1. diffusion of the Co vacancy along the coincidence interface of B20 CoSi(001) with N-terminated TiN(111), near-coincidence 6:15 cell, rotated through 0°, TiN layer under 1.5% and -2.4% in-plane strain: r2SCAN meta-GGA (remark: this method missed its lab check; an idealized interface; the host has moments that may be an artifact; not relaxed in its magnetic state; the interface was relaxed in a higher electronic state) segregation energy from the same defect in bulk CoSi (negative if bound) -0.76 eV
2. diffusion of the Si self-interstitial along the coincidence interface of B20 CoSi(001) with Ta-terminated WC-type TaN(0001), near-coincidence 8:21 cell, rotated through 0°, TaN layer under -0.5% and -1.5% in-plane strain: r2SCAN meta-GGA (remark: this method missed its lab check; an idealized interface; the host has moments that may be an artifact; not relaxed in its magnetic state; the defect's lowest form includes an antisite, and might come apart; the interface was relaxed in a higher electronic state) segregation energy from the same defect in bulk CoSi (negative if bound) -4.39 eV